Within r2SCAN, KRaSiO4H [P2_1] is found to have a mean Bader atomic volume of potassium of 19.9 Å3, a mean Bader atomic volume of radium of 29.4 Å3, a mean Bader atomic volume of hydrogen of 1.5 Å3, a mean Bader atomic volume of silicon of 3.0 Å3 and a mean Bader atomic volume of oxygen of 18.4 Å3.
Within r2SCAN, Al5ZnRu6 [Immm] is found to have a mean Bader atomic volume of ruthenium of 20.6 Å3, a mean Bader atomic volume of zinc of 10.4 Å3 and a mean Bader atomic volume of aluminum of 5.0 Å3.
Within r2SCAN, Pd3Gd7 [P6_3mc] is found to have a mean Bader atomic volume of gadolinium of 25.2 Å3 and a mean Bader atomic volume of palladium of 33.4 Å3.
Pb2LiBr6 [Pnnm] was studied in r2SCAN+rVV10, where its mean Bader atomic volume of lithium equals 3.9 Å3, its mean Bader atomic volume of lead equals 23.5 Å3 and its mean Bader atomic volume of bromine equals 38.6 Å3.